compound & case & method & ΔE$_{vac}$ (adsorbate-covered minus adsorbate-free surface) [eV] \\
\hline
α-cristobalite SiO$_{2}$(101) surface with 4.9 F atoms per nm² & intact adsorbed AlCl3, coverage 0.61 per nm² & r2SCAN on r2SCAN+rVV10 geometries & 0.46 \\
hydroxylated α-Al$_{2}$O$_{3}$(0001) surface with 15.3 bridging OH groups per nm² & intact adsorbed MeOH, coverage 0.73 per nm² & r2SCAN on r2SCAN+rVV10 geometries & 0.16 \\